Simulation summary

DFT (PBE) run on WSiC2 (space group Cm), +1% uniaxial strain along [100] (remark: doubtful: the average over energy may be far from the value at the Fermi level itself, and can even change the other way) finished: N(E) within ~0.4 eV of EF = 0.339 states/eV per atom
r2SCAN+rVV10 run on Mn₂Ca₂N (space group P4/mmm), +0.5% biaxial strain parallel to (001) finished: N(E) within ~0.4 eV of EF = 0.640 states/eV per atom
rVV10 run on SnZr₂TaSe₃S₅ (space group P3m1), same cell size and shape as TaMo₂SnSe₃S₅ finished: N(E) within ~0.4 eV of EF = 0.508 states/eV per atom
vdW-DF-C09 run on Mo3ReS8 (space group Pmm2) finished: N(E) within ~0.4 eV of EF = 0.240 states/eV per atom
DFT-LDA run on VMo₂WTeO₇ (space group Cm) finished: N(E) within ~0.4 eV of EF = 0.180 states/eV per atom
r2SCAN meta-GGA run on Ni₃PdRu₄Si₄ (space group Pm) finished: N(E) within ~0.4 eV of EF = 0.670 states/eV per atom
PBE+SOC run on Hf2Si4C3Ge3 (space group P3m1) finished: N(E) within ~0.4 eV of EF = 0.131 states/eV per atom
DFT (PBEsol) run on VTa₆SiC₄ (space group P6̄m2) finished: N(E) within ~0.4 eV of EF = 0.581 states/eV per atom, spin polarization around the Fermi energy = 0.92 %, maximum atom-resolved spin moment = 1.003 μB
DFT (PBEsol) run on PtTi₆ZrSi₈ (space group Pm), ε_[001] = +2.25%, uniaxial finished: N(E) within ~0.4 eV of EF = 0.521 states/eV per atom, strain-induced change in total energy = 2.265 meV atom⁻¹, σ_uniaxial (tensile > 0) = 2.235 GPa
r2SCAN meta-GGA run on Nb₃Ag₂S₆Te (space group Amm2), -3% biaxial strain parallel to (001) finished: N(E) within ~0.4 eV of EF = 0.348 states/eV per atom, strain-induced change in total energy = 24.89 meV atom⁻¹, mean in-plane stress σ∥ (positive = tensile) = -7.016 GPa
r2SCAN meta-GGA run on Ni₄LuP₂ (space group P4₂/mnm), (100) biaxial strain, ε∥ = +1.5%, ε⊥ = 0 finished: N(E) within ~0.4 eV of EF = 0.685 states/eV per atom, strain-induced change in total energy = 7.159 meV atom⁻¹, mean in-plane stress σ∥ (positive = tensile) = 5.968 GPa
DFT (PBE) run on Ta₂ZrC₃ (space group C2/m), C2/m-type ordering finished: N(E) within ~0.4 eV of EF = 0.289 states/eV per atom, relative energy vs. Immm ordering = -9.711 meV atom⁻¹